Computed values

## monoclinic hafnium oxide [#14], Sc–S complex (Sc_Hf–S_O), charge +3, on the O site with 3 Hf at 2.04 to 2.14 Å, atom: O with 1 S at 1.64 Å, 2 Hf at 2.15 to 2.32 Å and 1 Sc at 2.39 Å, 1.6 Å from the defect
HSE06 ΔSCF on r2SCAN geometries results
remark: such values missed their lab check
core-level O 1s binding-energy shift (relative to the same site in the perfect crystal): 2.58 eV
core-level O 1s binding-energy shift (relative to the mean over O's sites in the perfect crystal): 2.32 eV